Simulation summary

AM05 run on MgAlGaO4 (Imma) finished: cell volume per atom = 10.0 Å³ per atom
N12 run on NaAlI4 (I-4) finished: formation energy = -0.85 eV per atom
SevenNet-l3i5 (machine-learned potential) run on MgZnSeTe (R3m), -1.6% (0001) biaxial strain finished: cell volume per atom = 27.9 Å³ per atom
DFT-LDA run on SrHOI (P63mc), -3% (0001) biaxial strain finished: cell volume per atom = 20.1 Å³ per atom